{"compound": "WMoO6", "space_group": "Amm2", "system": "neutral F interstitial, 32-atom cell, from the pure elements", "method": "PW91", "remark": "doubtful: it includes the strain energy of another functional's geometry", "E_f [eV]": 1.94}
{"compound": "Mg2CdZnTe4", "space_group": "Pm", "system": "neutral V_{Te} (next to 1 Cd, 1 Mg and 2 Zn), 32-atom cell, from the pure elements", "method": "MACE-MPA-0+D3(BJ) (machine-learned potential)", "E_f [eV]": 3.12}